Simulation summary

LiBaMnO3 (Cmcm)
functional: r2SCAN+U
energy above hull: 18 meV/atom
density: 5.36 g/cm³

Sr3Ag2Ga9 (Immm)
functional: r²SCAN
unscreened plasma energy of free electrons: 3.51 eV
least unscreened plasma energy over polarisations: 2.78 eV
lowest plasmon: 12.51 eV
plasmonic quality −ε1/ε2 at 633 nm: 0.15
sunlight absorbed by an opaque piece: 38 %
daylight through a 10 nm film: 16 %

C10H7F3O3 (P-1)
functional: r2SCAN+rVV10
electrons per atom (filled shells, F 2p): 5.2
band centre from the valence band top (filled shells, F 2p): -6.13 eV

La3Pt2Al9 (Immm)
functional: r²SCAN
states at the Fermi level per eV per atom of its element (La 5d): 0.77
states at the Fermi level per eV per atom of its element (La 4f): 0.058
states at the Fermi level per eV per atom of its element (Pt 5d): 0.17
states at the Fermi level per eV per atom of its element (Al 3p): 0.23

Sc2InGe (P2_1/m)
functional: r²SCAN
electrons per atom (filled shells, Sc 3d): 1.8
band centre from the Fermi level (filled shells, Sc 3d): -1.51 eV
electrons per atom (filled shells, In 5s): 1.2
band centre from the Fermi level (filled shells, In 5s): -5.64 eV
electrons per atom (filled shells, In 5p): 2.4
band centre from the Fermi level (filled shells, In 5p): -2.37 eV

CaScAu2 (P4/mmm)
functional: r²SCAN
quadrupole coupling size (Sc): 7.92 MHz
highest NQR line (Sc): 1.70 MHz

PuIr4B4 (P42/n)
functional: r²SCAN
largest spin moment within a sphere: 4.80 μB

Cd2OTe (I-42d)
functional: r²SCAN
field gradient Vzz (Cd): -9.36 ×10²¹ V/m²
field gradient's asymmetry (Cd): 0.36
field gradient Vzz (O): 2.82 ×10²¹ V/m²
field gradient's asymmetry (O): 0.00
quadrupole coupling size (O): 1.75 MHz
highest NQR line (O): 0.524 MHz

Fe2IrAl (F-43m)
functional: r²SCAN
plasma frequency: 5.33 eV
rms Fermi velocity: 4.44 ×10⁵ m/s
resistivity times mean free path: 9.65 ×10⁻¹⁶ Ω m²
spin polarisation of current: 47 %

Mg2Ir2Al (P4/mbm)
functional: r²SCAN
states at Fermi level with spin-orbit coupling: 0.16 per eV per atom
cohesive energy with spin-orbit coupling: 4.53 eV/atom

Y2NiAuAl4 (Amm2)
functional: r²SCAN
permittivity at 633 nm (ε1): -0.78
permittivity at 633 nm (ε2): 26

Li8Nd7Ge10 (Cmmm)
functional: r²SCAN
formation energy: -0.8 eV/atom

C10H12N2O8S2 (P-1)
functional: HSE
calculated least direct gap: 5.12 eV
calculated band gap with spin-orbit coupling: 5.06 eV

C16H8Br2N2 (Cc)
functional: r2SCAN+rVV10
calculated least direct gap: 2.31 eV

ScNiGa2 (Cmcm)
functional: r²SCAN
plasma frequency: 4.13 eV
rms Fermi velocity: 5.12 ×10⁵ m/s
resistivity times mean free path: 15.6 ×10⁻¹⁶ Ω m²
lowest plasma frequency: 3.37 eV
highest plasma frequency: 4.90 eV
resistivity times mean free path along best axis: 11.1 ×10⁻¹⁶ Ω m²

YSn (Cmcm)
functional: r²SCAN
mean Bader charge (Y): 1.53 e
mean Bader charge (Sn): -1.53 e

LiTlRuCl6 (P312)
functional: r2SCAN+rVV10
mean Bader basin volume (Li): 3.5 Å³
mean Bader basin volume (Tl): 30.8 Å³
mean Bader basin volume (Ru): 12.6 Å³
mean Bader basin volume (Cl): 29.9 Å³

SrYRh2In4 (Amm2)
functional: r²SCAN
permittivity at 633 nm (ε1): -0.86
permittivity at 633 nm (ε2): 15

C26H32N2O2 (P1)
functional: r2SCAN+rVV10 shifted to the HSE06 gap
refractive index at long wavelengths: 1.74
electronic permittivity: 3.04
refractive index at 589 nm: 1.81
birefringence at long wavelengths: 0.336
birefringence at 589 nm: 0.433
Abbe number: 12

CaSnSe3 (R-3)
functional: r2SCAN+rVV10
field gradient Vzz (Se): -23.4 ×10²¹ V/m²
field gradient's asymmetry (Se): 0.66

C40 VGe2 (P6422)
functional: r²SCAN
colour CIELAB (L*): 77
colour CIELAB (a*): 2
colour CIELAB (b*): 3
colour CIELAB (C*): 3

C6H4F2 (P21/c)
functional: r2SCAN+rVV10
bulk over shear modulus: 2.82
longitudinal sound speed: 3.15 km/s
transverse sound speed: 1.54 km/s
mean sound speed: 1.73 km/s
Debye temperature: 241 K
minimum lattice thermal conductivity: 0.76 W/(m K)

ZrCoNiIn (F-43m)
functional: r²SCAN
electrons per atom (filled shells, Zr 4d): 3.3
band centre from the Fermi level (filled shells, Zr 4d): -2.50 eV
electrons per atom (filled shells, Co 3d): 7.8
band centre from the Fermi level (filled shells, Co 3d): -2.28 eV
electrons per atom (filled shells, Ni 3d): 8.8
band centre from the Fermi level (filled shells, Ni 3d): -2.26 eV

Ca4Y3ScTe8 (R-3m)
functional: r2SCAN+rVV10
volume: 30 Å³/atom